DFT results

crystal	symmetry	system	method	remark	result
Mg3ZnHgSTe4	Cm	-	PET-MAD-S 1.6+D3(BJ) (machine-learned potential)	doubtful: the cell and its end members may not have kept one structure	excess enthalpy over a mechanical mixture of R3m Mg3Zn2STe4 and R3m Mg3Hg2STe4 -3.831 meV per atom
orthorhombic Ba4TeSeH4	Cmmm	-	DFT (PBEsol)	-	Voigt–Reuss–Hill shear modulus 17.56 GPa; polycrystalline Young's modulus (Hill) 45.28 GPa; ω_max(Γ) of the simulation cell 872.8 cm^-1; excess enthalpy over a mechanical mixture of I4/mmm Ba2TeH2 and I4/mmm Ba2SeH2 10.56 meV per atom; Voigt-Reuss-Hill Poisson ratio ν_VRH 0.289; polycrystalline P-wave velocity 3.401 km/s
V5O12	P1	neutral V vacancy (site 4 of 5), 34-atom cell, O-rich	DFT (PBEsol)	doubtful: the cell, or its vacuum, may be too small for this result	defect formation enthalpy ΔHf 3.14 eV
tetragonal Cu3SbTe4	I-42m	-	rev-vdW-DF2	-	average DOS within approximately ±0.4 eV of the Fermi level 0.415 states/eV per atom